First-principles data

single layer of SnS-type SnSe, relaxed from an initially polar configuration at a biaxial strain of -1% | r2SCAN+rVV10 (remark: not checked against measurements) | shortest Sn-Se distance (Sn with 5 neighbors): 2.70 Å | longest Sn-Se distance (Sn with 5 neighbors): 3.29 Å